Simulation summary

[r²SCAN+rVV10] hydrogenated amorphous silicon carbide (SiC:H) with 42% H (modelled as Si40C44H60), reaction Si-Si + H2S → Si-SH + H-Si of one molecule with one Si-Si bond, at one 2.4 Å bond picked for a low transition state, with the attacked Si bonded to 3 C and 1 Si, and the leaving Si to 3 C and 1 Si at angles of 96°, 101° and 118° to the bond, at the transition state (remark: the glass is a bond-switching model; other bonds change too): q_Bader(attacked Si) = 2.62 e, q_Bader(leaving Si) = 2.39 e, atoms-in-molecules (AIM) net charge of the molecule's sulfur = -0.41 e, Bader charge on the transferred H atom = -0.53 e
[r²SCAN+rVV10] bare amorphous InGaZnO4, band of the antisymmetric C-H stretch of CH3 bonded to Ga (2 modes per cell) at the reacting site before the step AlMe2* → AlMe* + Me* (earlier: AlMe3 monomer dissociates at its bond to Me), 1.2 nm² cell (remark: such values missed their lab check in r2SCAN+rVV10; one small patch, and a learned potential made the glass): intensity-weighted harmonic frequency ΣI_iω_i/ΣI_i = 3121 cm-1, anharmonicity-corrected wavenumber (Morse model) = 2993 cm-1, harmonic frequency with H replaced by D = 2309 cm-1